{"compound": "monoclinic HfO₂", "space_group": "P2₁/c", "system": "Nb substituting for Hf, charge 0, spin 1/2, about C1 symmetry, nucleus: Hf with 7 O at 2.04 to 2.24 Å, 3.41 Å from the atom with the most spin", "method": "HSE", "remark": "hardly checked against measurements for such a metal; the isotropic part lacks core polarization", "isotropic ¹⁷⁷Hf hyperfine coupling a [MHz]": 20.7, "axial ¹⁷⁷Hf hyperfine coupling b (A∥ = a + 2b) [MHz]": 0.48}
{"compound": "ordered Hf₀.₅Zr₀.₅O₂", "space_group": "Pc", "system": "F substituting for O adjacent to Sr substituting for Hf, polar orthorhombic phase, Hf and Zr in alternate (001) planes, charge 0, spin 1/2, on the O site with 2 Hf and 1 Zr at a mean 2.11 Å, about C1 symmetry, nucleus: Hf with 7 O at 2.01 to 2.25 Å, 2.19 Å from the atom with the most spin", "method": "PBEsol on HSE06 geometries", "remark": "this charge is never the stable one; the defect's images may have set the spin's place; the isotropic part lacks core polarization", "isotropic ¹⁷⁷Hf hyperfine coupling a [MHz]": -18.5, "axial ¹⁷⁷Hf hyperfine coupling b (A∥ = a + 2b) [MHz]": -0.41}
{"compound": "HfSiO₄", "space_group": "I4₁/amd", "system": "B substituting for Si adjacent to a vacant O site, charge 0, spin 1/2, about Cs symmetry, nucleus: Hf with 7 O at 2.10 to 2.29 Å, 3.61 Å from the atom with the most spin", "method": "HSE", "remark": "hardly checked against measurements for such a metal; the orbital term is left out, and may be large; the isotropic part lacks core polarization", "isotropic ¹⁷⁷Hf hyperfine coupling a [MHz]": 69.6, "axial ¹⁷⁷Hf hyperfine coupling b (A∥ = a + 2b) [MHz]": 9.10}